Simulation summary

compound & space group & case & theory & remark & thermoelectric power at 300 K and a carrier density of 1e+18 cm⁻³ [μV K⁻¹] & thermoelectric power at 300 K and a carrier density of 1e+19 cm⁻³ [μV K⁻¹] & thermoelectric power at 300 K and a carrier density of 1e+20 cm⁻³ [μV K⁻¹] & thermoelectric power at 300 K and a carrier density of 1e+21 cm⁻³ [μV K⁻¹] \\
\hline
Ti2GeO6 & Ibam & holes & HSE06 with spin–orbit coupling & The holes are so heavy that they may hop rather than move in bands, which the calculation assumes & 731 & 533 & 336 & 154 \\
AgLaMo$_{2}$O$_{8}$ & I$\bar{4}$, No. 82 & electrons in the conduction band & r2SCAN with spin–orbit coupling & - & -634 & -436 & -239 & -64 \\